formula; space group; system; theory; remark; result
reaction cyclo[C(CH2CH3)(O)CHCHCHCHCH]* → PhEt* + O* on Mo(321); -; PhEt: ethylbenzene; RPBE//rev-vdW-DF2; not checked against measurements; energy of reaction with all species adsorbed separately -1.49 eV
amorphous Al₂O₃ film surface with an areal OH density of 7.2/nm²; -; "reaction Mo(CO)6 → Mo(CO)5* + CO at a full inhibitor layer of 1-octanethiol (bound by OctSH + OH* → C8H17S* + H2O; 4.5 per nm²), 1.11 nm² cell, gas at 10 Pa"; transition-state theory on rev-vdW-DF2//r²SCAN+rVV10; "not checked against measurements; from a constrained structure, not a true saddle; one patch of a glass that a learned potential made; the slab has a lower form; with estimated vibrations"; decadic logarithm of the rate coefficient in s⁻¹ for reaction out of the adsorbed state at 250 °C -33.1
gaseous Ir(OAc)2; -; name: bis(acetato)iridium; binary-encounter-Bethe (BEB) theory on Hartree-Fock orbitals with an ωB97M-V threshold; "not checked against measurements; Hartree-Fock's electronic state may differ from DFT's"; "electron-impact TICS at 70 eV 18.4 Å²; electron-impact TICS at 100 eV 18.7 Å²; electron-impact TICS at 200 eV 15.8 Å²; electron-impact TICS at 500 eV 9.77 Å²; electron-impact TICS at 1000 eV 6.05 Å²"
elementary step AlH(CH₃)₂F* → AlH(CH₃)₂* + F* at the Al/Rh-terminated (110) surface of RhAl; -; -; harmonic transition-state theory on r²SCAN+rVV10//rev-vdW-DF2; "the same calculation in rev-vdW-DF2 missed its lab check on barriers; a pose with a barely broken bond is lower"; "log10 of the forward rate coefficient in s⁻¹ at 200 °C 5.1; log10 of the forward rate coefficient in s⁻¹ at 300 °C 6.5; log10 of the forward rate coefficient in s⁻¹ at 400 °C 7.5"
0.25 ML O(hcp)/Ru(0001)-(2×2); -; "surface Ru atom (bonded to 9 Ru, and to N of the adsorbate; 1.1 Å below the adsorbate-free surface's top heavy atom) beside the adsorbed product of the step SiMe3(NMe2) → SiMe3* + NMe2*, coverage 0.99 per nm²"; r²SCAN on r²SCAN+rVV10 geometries; the product may have lower forms; "Ru Bader charge (ground state) 0.15 e; Ru Bader charge (core-hole state, incl. hole charge) -0.15 e"
formation of NH₃ and SiF(NH₂)(NHSiH₃)₂ from HF and Si(NH₂)₂(NHSiH₃)₂ in aqueous solution; -; undissociated molecules at 1 mol/L in pure water, no explicit solvent; LC-ωPBE-D3(BJ)/SMD//B3LYP-D4; "checked against only a few measurements; the continuum hydrates HF too weakly"; ΔG of reaction (25 °C) -90.0 kJ mol⁻¹
gas-phase dissociative ionization e⁻ + MgEt(NH2) → MgEt⁺ + NH2 + 2 e⁻; -; -; PBE0-D3(BJ)//ωB97X-D3(BJ); not checked against measurements; 0 K thermochemical threshold energy 9.85 eV
B3 (zinc blende) Al₀.₇₅Sc₀.₂₅N substitutionally doped with 4.17 cation% Zn and 4.17 anion% O; -; stress-free, one quasi-random Al34Sc12Zn2N46O2 cell; r²SCAN+rVV10; -; volume per cation 22.72 Å^3
Cl-terminated Si(001)-(2×1); -; "reaction Si2H6(g) + Cl* → SiH3* + SiH3Cl(g) (exchange with a surface group; the two bonds swap partners) at a surface Si atom, 2.36 nm² cell"; ωB97M-V//r²SCAN+rVV10; "not checked against measurements; includes a rearrangement after desorption"; effective energy barrier including the desorption step (largest climb from any state to any later state) 2.37 eV
ferroelectric lithium metaniobate; #161; Ni atom occupying a Li lattice site (Ni(Li)); DFT-HSE06; "a further charge may be stable; this method missed its lab check"; "max. stable charge state q 3 e; minimum stable charge state -1 e"
4H-carborundum; -; S atom occupying a Si lattice site (S(Si)), in its lowest form at each charge; DFT-HSE06; not checked against measurements; "shift of the defect formation energy on -1.5% hydrostatic volume change, q = +2, Fermi level pinned at the valence band maximum -76 meV; shift of the defect formation energy on +1.5% hydrostatic volume change, q = +2, Fermi level pinned at the valence band maximum 72 meV; formation enthalpy change of the defect in charge state +2 with -2% equibiaxial strain in the (001) plane, Fermi energy at the valence-band edge -19 meV; formation enthalpy change of the defect in charge state +2 with +2% equibiaxial strain in the (001) plane, Fermi energy at the valence-band edge 334 meV; strain-induced shift in formation energy for the lowest-energy defect orientation, uniaxial stress along [100], -1% strain, q = +2, EF = E_VBM 101 meV; strain-induced shift in formation energy for the lowest-energy defect orientation, uniaxial stress along [100], +1% strain, q = +2, EF = E_VBM 104 meV"
am-SiO₂ with a surface OH concentration of 4.1 per nm²; -; "surface O atom (bonded to Si, and to Hf of the adsorbate; 0.6 Å below the adsorbate-free surface's top heavy atom) beside the adsorbed product of the step O-H* + O-Hf(OMe)3* → (O)2Hf(OMe)2* + MeOH (earlier: Hf(OMe)4 monomer binds at O-H and loses OMe as MeOH), coverage 0.69 per nm²"; r²SCAN ΔSCF on r²SCAN+rVV10 geometries; "its lab check passed, but had no case like this; one small patch, and a learned potential made the glass; the surface is metastable, as it has a lower form; the product may have lower forms"; "O 1s XPS binding energy referred to the vacuum level of the surface before adsorption and calibrated to a single measured peak 536.75 eV; O 1s chemical shift referenced to the substrate's own O 1s line -1.45 eV; initial-state contribution to the substrate-referenced oxygen 1s binding-energy shift -1.12 eV; ΔBE_final(O 1s) vs. substrate peak -0.33 eV"
TiN(100) (clean surface); -; "reaction Ru(C6H6)(chd) → Ru(chd)* + C6H6* (Ru(C6H6)(chd) = (benzene)(1,3-cyclohexadiene)ruthenium) at a full inhibitor layer of acetylacetone (enol) (bound by Hacac → C5H7O2* + ½ H2; 3.4 per nm²), 1.78 nm² cell, gas at 10 Pa"; transition-state theory on r²SCAN+rVV10; "not checked against measurements; a structure isn't fully relaxed; a surface atom is drawn up, over an unknown barrier; from a constrained structure, not a true saddle; its electronic state is in doubt; with estimated vibrations"; "log10 of the pre-exponential factor for the reaction from the adsorbed state in s⁻¹ at 250 °C 13.0; decadic logarithm of the rate coefficient in s⁻¹ for reaction out of the adsorbed state at 250 °C -43.3"
Ga + As system (two neutral atoms in free space); -; lowest electronic state found; scalar-relativistic r²SCAN; -; "energy of the highest occupied orbital at an internuclear distance of 2 Å -5.48 eV; energy of the highest occupied orbital at an internuclear distance of 2.2 Å -5.13 eV"
polar Pca2₁ phase of ZrO₂ with 3.12 cat.% Gd and 3.12 cat.% Ta; -; stress-free, one quasi-random Zr30GdTaO64 cell, uniform polarization reversal through the tetragonal structure; HSE06 on r²SCAN+rVV10 geometries; 4f levels left out; calculated band gap (at the transition state) 5.49 eV
amorphous In-Ga-Zn-O (In:Ga:Zn = 3:1:2); -; "O atom (bonded to 2 In and 2 Zn; 3.37 Å from the defect) at interstitial H (charge -1; as a hydroxyl; nearest metals Zn at 2.4 Å, Zn at 2.4 Å, Zn at 2.6 Å, In at 2.6 Å and In at 2.7 Å)"; HSE06 on r²SCAN geometries; "such values missed their lab check; a learned potential made the glass; it may ionize in a larger cell; metals trap two of the electrons, and in HSE06 such forms are almost never as stable as charge +1"; ¹⁷O C_Q 3.14 MHz